Simulation summary

- Br–Tc pair (neutral atoms, isolated), lowest-energy electronic solution found, head-on encounter, energy as ECM: scalar-relativistic MP2 (remark: not checked against measurements) distance of closest approach at 1 eV 1.822 angstrom, distance of closest approach at 3 eV 1.748 angstrom, distance of closest approach at 10 eV 1.599 angstrom, distance of closest approach at 30 eV 1.386 angstrom, distance of closest approach at 100 eV 1.128 angstrom, distance of closest approach at 300 eV 0.887 angstrom
- zinc-blende Si0.5Ge0.5 in #216, complex of an interstitial H atom and a vacant Si site, ordered alloy, lowest-energy configuration for each charge state: HSE (remark: the spin is unsure; not checked against measurements) relaxation volume ΔV_rel of the -1 charge state, Fermi energy at the valence band edge -6.5 Å³, Ω_rel for q = -1 with EF at the conduction-band minimum -3.7 Å³, strain derivative of the defect formation energy, dE_f/dε, for biaxial tension in the (001) plane, q = -1, EF at the VBM 44 meV/%, rate of change of the formation energy with uniaxial-stress tensile strain along [110], q = -1, Fermi energy at the valence band edge, lowest value over orientations -5 meV/%, formation energy change per unit tensile strain under [110] uniaxial stress, highest value over orientations, q = -1, EF at the valence band maximum 48 meV/%